DFT results

RPBE run on the bcc Mo(110) / fcc Ir(111) junction, listed from the bottom up, matched at 11:12 surface cells, strained by up to 1.8%, each crystal's close-packed rows turned from the last one's by 13° (remark: the same calculation in r2SCAN missed its lab check; an idealized interface) finished: work of adhesion of Ir on Mo = 4.39 J/m2
transition-state theory on rev-vdW-DF2//r2SCAN+rVV10 run on Si(100)-(2×1), with one H on each dimer atom, carrying the product of Si-H* + MoCl5 → Si-MoCl4* + HCl, H2 adsorbed, 1.18 nm² supercell, gas pressure 10 Pa (remark: not checked against measurements) finished: log10(equilibrium coverage) of the molecularly adsorbed species at 250 °C, as a fraction of sites and with reactions neglected = -7.1
LDA on r2SCAN+rVV10 geometries run on free-standing (111) slab of polar orthorhombic (Pca21) ZrO2 with 5 cation layers, polar c axis, 1×2 supercell, 3 OH⁻ adsorbed on the positive surface and as many H⁺ on the negative surface per 92 Å² cell (remark: not checked against measurements; sensitive to the arrangement of H) finished: ΔE_vac (P+ surface minus P− surface) = 0.61 eV
PW6B95-D3(BJ)//ωB97X-D3(BJ) run on an intermediate of the gas-phase ligand exchange Ir(acac)(CO)2 + SiH2Cl2 → IrCl(CO)2 + SiH2ClOC(CH3)(CHC(CH3)(O)), singlet, with both the old and the new bonds; acac: acetylacetonate (remark: not checked against measurements) finished: H_rel (298 K, separated reactants as zero) = 81.0 kJ mol⁻¹
r2SCAN-D4/SMD//B3LYP-D4 with 12 explicit outer waters run on ligand-exchange equilibrium [Ge(OH)5]⁻ + H2O2 ⇌ [Ge(HO2)(OH)4]⁻ + H2O in water, ligand, in any protonation state: peroxide (remark: not checked against measurements, and ωB97M-V/SMD's mean absolute error on binding constants is 1.8 log units) finished: base-10 logarithm of the equilibrium constant at 25 °C = 2.3
harmonic transition-state theory on r2SCAN+rVV10//rev-vdW-DF2 run on cleavage of hydrogen from surface-bound SiHBr, with SiBr and H both staying adsorbed, on NbSi2(10-12) terminated by silicon (remark: the same calculation in rev-vdW-DF2 missed its lab check on barriers) finished: log₁₀ of the forward rate constant kf (s⁻¹) at 200 °C = 13.0, log₁₀ of the forward rate constant kf (s⁻¹) at 300 °C = 13.1, log₁₀ of the forward rate constant kf (s⁻¹) at 400 °C = 13.1, log10 of the reverse rate constant in s⁻¹ at 300 °C, per site at unit coverages = 8.6
PBE0-D3(BJ) run on gas-phase reaction BMe2Cl → BMeCl + Me (remark: not checked against measurements) finished: bond dissociation enthalpy at 298 K = 427.8 kJ mol⁻¹, molar reaction entropy Δ_rS_m at 298 K and 1 bar = 171 J/(mol K)
PBEsol + Kubo-Greenwood run on titanium(III) nitride (Fm-3m, cubic), random distribution of C on the N sublattice, N-site fraction 24%, overall site fraction 12.0/100, no phonons, direction-averaged (remark: not checked against measurements) finished: residual electrical resistivity = 7.2 μΩ-cm, specific residual resistivity of the defects ρ0/c = 0.60 μΩ cm per % of sites
HISS run on V_O with added S near the a-HfO2/a-In2O3 interface, depth in a-In2O3 = 0.6 Å, relative to interface 1 (remark: one site in one model; a lower structure may be missing; the passivant doesn't stay bonded at the defect; not checked against measurements) finished: E_bind of S (isolated-atom reference, positive = stable against loss of the atom), EF at the amorphous In2O3 VBM = 6.87 eV, binding energy Eb referenced to an isolated S atom, positive for a bound state, for the Fermi level at the middle of the amorphous In2O3 band gap = 3.91 eV
DD-RSH-CAM run on wurtzite beryllium monoxide (P6_3mc, hexagonal), F dopant on an O site finished: r_min(F–Be), charge state q = +1 = 1.81 Å, fluorine displacement from the lattice site in the +1 charge state = 0.01 Å, r_min(F–Be), charge state q = -1 = 1.47 Å, fluorine displacement from the lattice site in the -1 charge state = 0.82 Å
ωB97M(2)//PBE0-D3(BJ) run on gas-phase reaction RuCpEt(CO)2 + H2O → RuCp(OH)(CO)2 + C2H6 (remark: not checked against measurements) finished: reaction enthalpy change, ΔH_rxn (298 K) = 26.6 kJ mol⁻¹
PBEsol run on Te diffusion within the Σ5 symmetric tilt grain boundary with (310) boundary plane and [001] tilt axis in fcc Ag (remark: the same calculation in r2SCAN missed its lab check) finished: Ea along [001], with any defect formation energy included = 0.96 eV, Ea along [1-30], with any defect formation energy included = 1.14 eV, minimum activation energy over directions, referenced to bulk diffusion = -0.49 eV, activation energy of the triple product sδD_gb minus that of bulk diffusion (easiest direction) = -1.19 eV